Computed values

clean Cu2O(111) surface, surface Cu atom (bonded to O; 2.9 Å below the adsorbate-free surface's top heavy atom; one of 3 alike) beside reacted AlMe2(OiPr) (split into C4H10AlO (on Cu and O) and CH3 (on O)), coverage 0.81 per nm² by r2SCAN ΔSCF on r2SCAN+rVV10 geometries (remark: its lab check passed, but had no case like this; another termination may be more stable; the surface is metastable, as it has a lower form; includes a rearrangement of the slab; other products may be lower; less sure for a transition metal in a compound) → core-level Cu 2p3/2 binding-energy shift (relative to the substrate's own line) 0.19 eV, initial-state part of the Cu 2p3/2 shift (relative to the substrate's own line) 0.19 eV, final-state (screening) part of the Cu 2p3/2 shift (relative to the substrate's own line) 0.00 eV